## amorphous SiO2 with 4.1 OH per nm², reaction O-[C3H9Si]* + TiI4 → O-TiI3* + [C3H9Si]I at a full inhibitor layer of (dimethylamino)trimethylsilane (bound by SiMe3(NMe2) + H* → SiC3H9* + C2H7N; 2.8 per nm²), less one molecule per cell,, 1.45 nm² cell
rev-vdW-DF2//r2SCAN+rVV10 results
remark: not checked against measurements; one patch of a glass that a learned potential made; the slab has a lower form
transition-state energy (relative to the separated reactants): 1.81 eV
activation barrier (from the adsorbed state): 2.32 eV
reaction energy (from the separated reactants to the adsorbed products): 0.18 eV
reaction energy (from the separated reactants to the separated products): 0.11 eV